Calculated properties

At the r²SCAN level, a Ga1 O3 V1(10-10) slab (P63/mmc, no. 194) (10.9 Å thin film) shows a mean nearest-neighbour distance of 1.909 Å, a distance between the top and bottom atomic planes of the slab of 10.20 Å and a minimum distance between any two atoms of 1.791 Å. According to r²SCAN+SOC, a Sc1 Te1 Y1(100) slab (P4/nmm, no. 129) (12.6 Å thin film) has a density of states within about 0.2 eV of the Fermi energy of 0.850 states/eV per atom. At the HSE level, As1 Pr1 Te1 (Pnma, no. 62) shows a total magnetic moment per atom of 0.67 Bohr magnetons per atom. According to r²SCAN, a gold dopant on a palladium site (9-fold site) in Ca1 Ga6 Pd4 (P-6m2, no. 187) (substitution level 1/12) has a density of states within about 0.4 eV of the Fermi energy of 0.329 states/eV per atom. At the GGA-PBEsol level, ordered In2Si0.5Ge0.5S5 (P1, no. 1) shows an E_form of -0.45 eV atom⁻¹. According to r²SCAN+SOC, a neutral Cu-on-Ag antisite in AuAgCu2 (Pmmm) (32-atom cell) has a density of states within about 0.4 eV of the Fermi energy of 0.270 states/eV per atom. According to vdW-DF-cx, Ag3 Au5 Li3 (Cm, no. 8) has a density of states within about 0.4 eV of the Fermi energy of 0.255 states/eV per atom. According to PBEsol+SOC, a 2D sheet of CuC4N2H4Cl2 (C2/m, no. 12) (1 monolayer) has a CBM depth below vacuum of 4.93 eV. According to optPBE-vdW, a 2D sheet of Pt1 Se6 Sn2 (C2/m, no. 12) (1 monolayer) has a CBM depth below vacuum of 4.82 eV. At the r²SCAN+rVV10 level, a nitrogen dopant on an oxygen site (4-fold site) in Fe1 O8 Rb1 S2 (P-3, no. 147) (substitution level 1/24) (remark: not the ground state) shows a computed max. energy gap near E_F of 1.151 eV and a computed occupied-unoccupied gap of 0.000 eV. According to LDA, C2 Cs1 Ga1 O6 (P-1, no. 2) has a computed VBM–CBM gap of 3.63 eV. According to GGA-PBEsol, an Ag3 Cu1(100) slab (P4/nmm, no. 129) (4.3 Å thin film) has a computed VBM–CBM gap of 0.00 eV.